DFT results

When Si on C's site next to Ti on Si's site in 4H-SiC in P63mc (4H polytype, charge -1, spin 1/2, on the quasi-cubic site of C and the quasi-cubic site of Si, about Cs symmetry, nucleus: Si with 4 C at 1.83 to 1.95 Å and 1 Ti at 2.64 Å, 2.64 Å from the atom with the most spin, mean of 2 alike) is calculated with HSE06 (remark: rough, as it's sensitive to the k-mesh; the isotropic part lacks core polarization), the isotropic hyperfine constant a(²⁹Si) is -9.60 MHz and the anisotropic ²⁹Si hyperfine constant b (A∥ = a + 2b) is -0.77 MHz.